First-principles data

gaseous As(OH)(OiPr)2, name: hydroxydiisopropoxyarsine by G0W0@ωB97X-D3(BJ)//ωB97X-D3(BJ) → binding energy of the occupied level numbered 7 from the HOMO, degenerate sets counted once 12.8 eV, binding energy of the occupied level numbered 8 from the HOMO, degenerate sets counted once 13.0 eV, binding energy of the occupied level numbered 9 from the HOMO, degenerate sets counted once 13.5 eV, binding energy of the occupied level numbered 10 from the HOMO, degenerate sets counted once 13.9 eV, binding energy of the occupied level numbered 11 from the HOMO, degenerate sets counted once 13.9 eV, binding energy of the occupied level numbered 12 from the HOMO, degenerate sets counted once 14.6 eV
a-SiO2 surface at a coverage of 4.1 OH/nm², band of the Hf-O stretch of OH bonded to Hf (the higher in wavenumber of 2 such; one mode per cell) at the reacting site after the step O-H* + O-Hf(OH)3* → (O)2Hf(OH)2* + H2O (earlier: HfCl4 binds at O-H and loses Cl as HCl, then H2O replaces the grafted group's Cl with OH, releasing HCl (three times)), 1.5 nm² cell by r2SCAN+rVV10 (remark: one small patch, and a learned potential made the glass; the product may have lower forms) → mean bond length ⟨r⟩ of the stretching bonds 1.906 Å, Cartesian spring constant between the bonded atoms along the internuclear axis 27.2 eV/Å²
amorphous In-Zn-O with In:Zn = 1:2, O atom (bonded to 2 In and 2 Zn; 3.83 Å from the defect) at an O vacancy (charge +2; the missing O was bonded to 2 In and 2 Zn; nearest metals In at 2.2 Å, Zn at 2.2 Å, In at 2.3 Å, Zn at 2.8 Å and Zn at 3.4 Å) by LAK on r2SCAN geometries (remark: such values missed their lab check; a learned potential made the glass) → ¹⁷O C_Q 1.53 MHz
zinc-blende ZnS [F-43m], S on Zn's site, net spin 1 μB at charge +1 and 0 μB at charge 0 by HISS + one-dimensional multiphonon theory with HSE06 coupling (remark: the carrier changes its orbital on the way; from an extrapolated curve; such values missed their lab check badly, and real capture can be far faster) → direct multiphonon hole capture cross-section at 300 K, charge state 0 5.1e-15 cm²
one Hf atom on suspended single-layer 1H-WSe2 with a vacancy cluster of one W plus its six nearest-neighbour Se atoms by RPBE on r2SCAN+rVV10 geometries (remark: not checked against measurements; may not be converged; the empty opening is metastable; leaving the opening costs more) → permeation barrier across the sheet, referenced to the landing site 0.11 eV
clean m-ZrO2(-111), Ga atom (bonded to 3 C, and to O of the surface) of intact adsorbed GaMe3, coverage 0.75 per nm² by r2SCAN ΔSCF on r2SCAN+rVV10 geometries (remark: not checked against measurements) → Ga 2p3/2 BE shift vs. Ga with 3 C neighbors in gaseous Me3Ga -1.61 eV, initial-state part of the Ga 2p3/2 shift relative to Ga bonded to 3 C in gaseous GaMe3 -0.22 eV, gallium 2p3/2 core-level shift, final-state component, relative to Ga bonded to 3 C in gaseous trimethylgallium (TMGa) -1.39 eV
the reaction Ru(dmbd)(CO)3* → Ru(CH3C(CH2)C(CH2)CH2)(CO)3* + H* on Ru(10-15) precovered with 5.9 NH per nm², 1.69 nm² cell, dmbd: 2,3-dimethylbutadiene by harmonic transition-state theory on r2SCAN+rVV10//rev-vdW-DF2 (remark: the same calculation in rev-vdW-DF2 missed its lab check on clean surfaces' barriers; the layer rearranges into a higher form than its reference, and a lower one may exist; an adsorbed state may be short-lived; the barrier may be far too high, as the path may not begin at the reactant's lowest pose; the search may have missed a lower arrangement of the layer; may be too fast, as any rise to the separated fragments isn't counted; further bonds break past the saddle) → log10 of the rate constant of the forward reaction in s⁻¹ at 200 °C 10.8, log10 of the rate constant of the forward reaction in s⁻¹ at 300 °C 11.1, log10 of the rate constant of the forward reaction in s⁻¹ at 400 °C 11.4
Ga7AlAs8 [F-43m], Ge on the Al site, an ordered alloy by r2SCAN with HSE06 band edges (remark: this method missed its lab check) → highest stable charge state 1 e, lowest charge state that is stable 0.00 e
the aqueous conversion of [Hf(C3H2O4)2(OH)(H2O)2]⁻ (pentagonal bipyramidal, singlet, ligand bound by 4 carboxyl O) to [Hf(C3H2O4)2(OH)(H2O)]⁻ (octahedral, singlet, ligand bound by 4 carboxyl O), balanced by liquid water; ligand, in any protonation state: malonate by LC-ωPBE-D3(BJ)/SMD//B3LYP-D4 with no outer waters (remark: not checked against measurements) → standard free energy change ΔG° at 25 °C -6.6 kJ mol⁻¹
V_Ga near the interface of pseudomorphic In0.5Ga0.5As on InP(001), 8.1 Å into the In0.5Ga0.5As from interface 1, at a site bonded to 4 As, Fermi level at the VBM of In0.5Ga0.5As, against α-Ga by r2SCAN (remark: one site in one model; not checked against measurements) → defect formation energy in charge state -2 3.69 eV, defect formation energy in charge state -3 4.07 eV
H interstitial adjacent to the Ga-terminated GaAs(001)/HfO2 interface, 0.7 Å into the amorphous HfO2 from interface 2, the lower cation-terminated (001) face of GaAs against HfO2, bonded to 1 O at charge +1, bonded to 1 O at charge -1 by HSE06 (remark: one site in one model) → integrated spin density in charge state +1 0.00 μB, shortest bond distance from the H atom, to a neighbouring O, charge state +1 0.972 Å, IAO-based partial atomic charge on H at total charge +1 0.39 e
uncovered (0001) face of cobalt, surface Co atom (bonded to 9 Co, and to O of the adsorbate; 0.1 Å above the adsorbate-free surface's top heavy atom; one of 3 alike) beside intact adsorbed CF3COOH, coverage 1.19 per nm² by r2SCAN+rVV10 → smallest bond length d(Co–Co) 2.44 Å, upper end of the Co–Co bond-length range 2.54 Å, bond length between surface Co and adsorbate O 2.08 Å
near-interface C_O plus H in an a-HfO2/a-InGaZnO4 stack, 3.1 Å into the amorphous InGaZnO4 from interface 1 by r2SCAN (remark: one site in one model; shallow levels aren't counted; the passivant doesn't stay bonded at the defect; includes a wider rearrangement of the stack; its depth differs with its charge) → stable charge state across the a-InGaZnO4 band gap 7 e
sigma-5 (210)[001] symmetric tilt grain boundary in fcc Cu with V impurity, one solute atom per 0.86 nm² by r2SCAN (remark: only its sign was checked against measurements) → Rice-Wang change in cleavage work per impurity atom (negative when embrittling), impurity left in place on cleavage 0.38 eV, change in the Griffith work of interfacial separation due to the solute (solute left at the site where cleavage finds it) 0.07 J/m²
calcium fluoride [Fm-3m], Na–Y defect pair (Na_Ca–Y_Ca), charge 0, atom: F with 1 Y at 2.23 Å, 2 Ca at 2.36 to 2.37 Å and 1 Na at 2.52 Å, 2.2 Å from the defect by r2SCAN ΔSCF (remark: such values missed their lab check, which had only other elements) → F 1s core-electron binding energy shift (ΔCEBE) relative to the pristine lattice 0.20 eV, initial-state F 1s binding-energy shift with respect to the pristine crystal 0.23 eV, final-state contribution to the F 1s core-level shift relative to the perfect crystal -0.03 eV
the reaction SiHCl3* → SiHCl2* + Cl* on Si-terminated MnP-type RhSi(011) (axes b < a < c) precovered with 10.1 F per nm², 1.58 nm² cell by harmonic transition-state theory on RPBE//rev-vdW-DF2 (remark: the layer has a lower arrangement that the search missed; the surface itself rearranges; counts from the reactant's rearranged layer; the top may be too high, as its layer is in a higher form than the reactant's; may include a further rebuilding of the surface) → log10 of the reactive sticking coefficient at 300 °C, neglecting site blocking by the layer -34.1